At the PET-MAD-S 1.6 (machine-learned potential) level, Ta2Mo5 (I4/mmm, #139) shows a G_Hill of 93.52 GPa, a Hill-averaged Young's modulus of 237.5 GPa, a stiffness matrix element C11 of 303.4 GPa, a stiffness matrix element C12 of 108.1 GPa, a stiffness matrix element C13 of 106.0 GPa and a stiffness matrix element C33 of 298.5 GPa.

At the DFT-PBEsol level, KAgTe (P-6m2, #187) shows a G_Hill of 14.41 GPa, a Hill-averaged Young's modulus of 36.87 GPa, a stiffness matrix element C11 of 80.00 GPa, a stiffness matrix element C12 of 40.05 GPa and a stiffness matrix element C13 of 7.68 GPa.

At the PET-MAD-S 1.6 (machine-learned potential) level, FrCsAgTlCl6 (F-43m) shows a G_Hill of 15.65 GPa, a Hill-averaged Young's modulus of 40.91 GPa, a stiffness matrix element C11 of 60.45 GPa, a stiffness matrix element C12 of 22.69 GPa, a stiffness matrix element C44 of 13.81 GPa and a ν_VRH of 0.307.

According to SevenNet-l3i5 (machine-learned potential), BaTa2F6 (P-31m, #162) has a G_Hill of 26.10 GPa, a Hill-averaged Young's modulus of 71.58 GPa, a stiffness matrix element C11 of 156.8 GPa, a stiffness matrix element C12 of 104.5 GPa, a stiffness matrix element C13 of 60.43 GPa and a stiffness matrix element C33 of 106.8 GPa.

According to PET-OMAD-S (machine-learned potential), TaNbMo2P4 (Pmm2, #25) has a G_Hill of 109.9 GPa, a Hill-averaged Young's modulus of 278.9 GPa, a ν_VRH of 0.268, a longitudinal sound velocity vl (polycrystalline) of 6.473 km s⁻¹, a transverse wave speed cT in a polycrystalline solid of 3.643 km s⁻¹ and a ΘD (elastic) of 491.8 K.

At the SevenNet-0 (machine-learned potential) level, Ca2AlF8 (C2/m, #12) shows a G_Hill of 12.66 GPa, a Hill-averaged Young's modulus of 35.62 GPa, a ν_VRH of 0.407, a longitudinal sound velocity vl (polycrystalline) of 5.223 km s⁻¹, a transverse wave speed cT in a polycrystalline solid of 2.067 km s⁻¹ and a ΘD (elastic) of 295.0 K.

At the PET-OMat-S (machine-learned potential) level, CdZn4Se2Te3 (R3m, #160) shows a G_Hill of 19.98 GPa, a Hill-averaged Young's modulus of 51.98 GPa, a stiffness matrix element C11 of 73.07 GPa, a stiffness matrix element C12 of 28.51 GPa, a stiffness matrix element C13 of 25.75 GPa and a stiffness matrix element C33 of 85.93 GPa.

At the rev-vdW-DF2 level, LiScAgAl (F-43m, #216) shows a G_Hill of 46.30 GPa, a Hill-averaged Young's modulus of 115.3 GPa, a stiffness matrix element C11 of 106.2 GPa, a stiffness matrix element C12 of 60.02 GPa, a stiffness matrix element C44 of 73.52 GPa and a ν_VRH of 0.245.

According to MACE-MPA-0 (machine-learned potential), Li2InGaTe4 (I-42m, #121) has a G_Hill of 11.73 GPa, a Hill-averaged Young's modulus of 30.79 GPa, a stiffness matrix element C11 of 38.45 GPa, a stiffness matrix element C12 of 25.15 GPa, a stiffness matrix element C13 of 21.53 GPa and a stiffness matrix element C33 of 34.80 GPa.

At the DFT-PBEsol level, Al8Sb5As3 (R3, #146) shows a G_Hill of 33.17 GPa, a Hill-averaged Young's modulus of 83.40 GPa, an alloy formation enthalpy from the Pa-3 parent compounds AlAs and AlSb of 23.60 meV per atom, a ν_VRH of 0.257, an empirically predicted hardness HV of 5.009 GPa and a longitudinal sound velocity vl (polycrystalline) of 4.750 km s⁻¹.

At the PET-OMat-S (machine-learned potential) level, BaCaSi4 (P-3m1, #164) shows a G_Hill of 33.63 GPa, a Hill-averaged Young's modulus of 83.24 GPa, a stiffness matrix element C11 of 111.9 GPa, a stiffness matrix element C12 of 43.32 GPa, a stiffness matrix element C13 of 29.50 GPa and a stiffness matrix element C33 of 67.31 GPa.

According to SevenNet-l3i5 (machine-learned potential), Ti4Mn (I4/m, #87) has a G_Hill of 10.03 GPa, a Hill-averaged Young's modulus of 29.27 GPa, a stiffness matrix element C11 of 148.3 GPa, a stiffness matrix element C12 of 107.7 GPa, a stiffness matrix element C13 of 96.59 GPa and a stiffness matrix element C33 of 189.6 GPa.

According to PET-OMAD-S+D3(BJ) (machine-learned potential), In4GaN5 (Imm2, #44) has a G_Hill of 55.99 GPa, a Hill-averaged Young's modulus of 148.8 GPa, a ν_VRH of 0.329, an empirically predicted hardness HV of 8.455 GPa, a longitudinal sound velocity vl (polycrystalline) of 5.628 km s⁻¹ and a transverse wave speed cT in a polycrystalline solid of 2.842 km s⁻¹.

According to PET-OMat-S+D3(BJ) (machine-learned potential), K4H4TeSSe2 (Cm, #8) has a G_Hill of 5.80 GPa, a Hill-averaged Young's modulus of 15.30 GPa, a ν_VRH of 0.318, a longitudinal sound velocity vl (polycrystalline) of 2.880 km s⁻¹, a transverse wave speed cT in a polycrystalline solid of 1.488 km s⁻¹ and a ΘD (elastic) of 169.1 K.

At the MACE-MPA-0 (machine-learned potential) level, Sr2CdO3 (Immm) shows a G_Hill of 38.71 GPa, a Hill-averaged Young's modulus of 99.77 GPa, a ν_VRH of 0.289, a longitudinal sound velocity vl (polycrystalline) of 4.869 km s⁻¹, a transverse wave speed cT in a polycrystalline solid of 2.654 km s⁻¹ and a ΘD (elastic) of 343.4 K.

According to GFN1-xTB (tight binding), Ti4NbC4 (I4/m, #87) has a G_Hill of 123.2 GPa, a Hill-averaged Young's modulus of 314.3 GPa, a stiffness matrix element C11 of 424.3 GPa, a stiffness matrix element C12 of 138.1 GPa, a stiffness matrix element C13 of 134.2 GPa and a stiffness matrix element C33 of 435.5 GPa.

At the SevenNet-0 (machine-learned potential) level, CoFeO3 (R3c, #161) shows a G_Hill of 47.66 GPa, a Hill-averaged Young's modulus of 123.9 GPa, a stiffness matrix element C11 of 167.4 GPa, a stiffness matrix element C12 of 77.82 GPa, a stiffness matrix element C13 of 64.69 GPa and a stiffness matrix element C33 of 179.0 GPa.

According to PET-OMAD-S (machine-learned potential), Y4Cu2LiAgC2 (I4/mmm, #139) has a G_Hill of 37.04 GPa, a Hill-averaged Young's modulus of 97.18 GPa, a max. Γ phonon freq. (computed cell) of 713.7 cm^-1, an alloy formation enthalpy from the P4/mmm parent compounds Y2CuAgC and Y2CuLiC of 0.486 meV per atom, a ν_VRH of 0.312 and a longitudinal sound velocity vl (polycrystalline) of 4.916 km s⁻¹.

According to PET-OMAD-S (machine-learned potential), SrMg2SbBi (P3m1, #156) has a G_Hill of 22.62 GPa, a Hill-averaged Young's modulus of 56.05 GPa, a stiffness matrix element C11 of 66.94 GPa, a stiffness matrix element C12 of 21.94 GPa, a stiffness matrix element C13 of 22.33 GPa and a stiffness matrix element C33 of 55.67 GPa.

At the PET-MAD-S 1.6 (machine-learned potential) level, ZrNbCSi (P-3m1) shows a G_Hill of 94.84 GPa, a Hill-averaged Young's modulus of 239.9 GPa, a stiffness matrix element C11 of 260.2 GPa, a stiffness matrix element C12 of 126.1 GPa, a stiffness matrix element C13 of 122.5 GPa and a stiffness matrix element C33 of 269.2 GPa.

At the PET-OMAD-S (machine-learned potential) level, Ta2WV (P4/mmm) shows a G_Hill of 37.72 GPa, a Hill-averaged Young's modulus of 106.3 GPa, a stiffness matrix element C11 of 249.3 GPa, a stiffness matrix element C12 of 167.8 GPa, a stiffness matrix element C13 of 167.3 GPa and a stiffness matrix element C33 of 254.5 GPa.

At the PET-MAD-S 1.6+D3(BJ) (machine-learned potential) level, In2TeS4 (C2/m, #12) shows a G_Hill of 12.59 GPa, a Hill-averaged Young's modulus of 31.67 GPa and a ν_VRH of 0.258.

At the MACE-MPA-0 (machine-learned potential) level, Cs4Zn4As3P (Imm2, #44) shows a G_Hill of 18.91 GPa, a Hill-averaged Young's modulus of 46.41 GPa, a max. Γ phonon freq. (computed cell) of 260.5 cm^-1, an alloy formation enthalpy from the P63/mmc parent compounds CsZnP and CsZnAs of 3.557 meV per atom, a ν_VRH of 0.227 and a longitudinal sound velocity vl (polycrystalline) of 3.405 km s⁻¹.

At the PET-MAD-S 1.6+D3(BJ) (machine-learned potential) level, KTaN2 (I-42d) shows a G_Hill of 22.55 GPa, a Hill-averaged Young's modulus of 59.66 GPa, a stiffness matrix element C11 of 113.5 GPa, a stiffness matrix element C12 of 28.53 GPa, a stiffness matrix element C13 of 40.72 GPa and a stiffness matrix element C33 of 67.66 GPa.